At the DD-r²SCANH level, tetragonal Na₂RbPS₄ [I-42m] shows a computed smallest direct gap of 5.040 eV.
At the GGA-PBEsol level, rhombohedral Al₅P₂As₂Bi [R3m] (remark: without LO-TO splitting) shows a highest zone-center phonon frequency of 427 cm⁻¹.